Calculated properties

1. In₂GaAlN₄ in Pm, no. 6: PBEsol calculated E_g (direct) 0.640 eV
2. VTaO₄ in P4̄m2, no. 115: PBE+U net spin moment 0.33 μB per atom
3. Mg₃ZnO₄ in Pm3̄m, no. 221: MACE-MPA-0 (machine-learned potential) cell volume per atom 9.8 Å3/atom
4. CuAu-ordered Ga2SbAs in P-4m2: PET-MAD-S 1.6 (machine-learned potential) (remark: without LO-TO splitting) highest phonon wavenumber at q = 0 (without LO–TO splitting) 246 1/cm
5. HfZr₂SiO₈ in C222, no. 21: SevenNet-0 (machine-learned potential) (remark: without LO-TO splitting) highest phonon wavenumber at q = 0 (without LO–TO splitting) 830 1/cm
6. 1T'-TaTe₂, -1.5% biaxial (001) strain at constant perpendicular cell length: r²SCAN+D3(BJ) average nearest-neighbour interatomic distance 2.728 Å, shortest Ta–neighbor distance in the first coordination shell 2.659 Å, longest Ta bond length in the first coordination shell 2.902 Å
7. BaSrF₂Cl₂ in Imma, no. 74: PET-MAD-S 1.6 (machine-learned potential) cell volume per atom 21.8 Å3/atom
8. Fe₃Co₁₀Pt in P3m1, no. 156, +2% biaxial (0001) strain at constant perpendicular cell length: PBEsol average nearest-neighbour interatomic distance 2.466 Å, shortest Co–neighbor distance in the first coordination shell 2.425 Å, longest Co bond length in the first coordination shell 2.677 Å
9. InAuSb2 in R3m: PET-OMat-S (machine-learned potential) cell volume per atom 32.9 Å3/atom
10. ScCr₅Sn₂C₂ in I4/mmm, no. 139: PET-OMat-S (machine-learned potential) cell volume per atom 13.7 Å3/atom
11. CaHfCu₁₀ in P6/mmm, no. 191: PET-OMat-S (machine-learned potential) C44 41.07 GPa
12. Tl₂Ga₂SeTe₃ in Cmmm, no. 65: PBE cell volume per atom 31.3 Å3/atom